Simulation summary

| Crystal | Symmetry | Case | Method | Remark | Calculated energy band gap [eV] |
|---|---|---|---|---|---|
| AlB<sub>3</sub>N<sub>2</sub>As<sub>2</sub> | Pmm2 | under 6 GPa pressure | HSE06@PBE | doubtful: the step to a band edge, which was taken from another method's bands, may not hold here | 1.08 |
| Pb2HfTiO6 | P4mm | - | PBE0 | - | 3.60 |